| formula | symmetry | functional | remark | result |
|---|---|---|---|---|
| Rb₂Te₅ | No. 12 | PET-OMat-S (machine-learned potential) | - | V/N 41.6 Å3/atom |
| CsKRbBiF6 | R3 | DFT-HSE06 | doubtful: it includes the strain energy of another functional's geometry | mixing energy relative to CsRb₂BiF₆ and CsK₂BiF₆ in the R3 structure -4.793 meV per atom |
| CaMgAgGa | No. 216 | PET-OMAD-S (machine-learned potential) | - | polycrystalline longitudinal sound velocity 3.864 km/s; shear sound speed (polycrystalline) 1.958 km/s; Debye temperature (elastic) 238.1 K |
| Mg₃ZrTi₂N₆ | No. 12 | DFT-r2SCAN | doubtful | electron band mass 0.44 m_0 |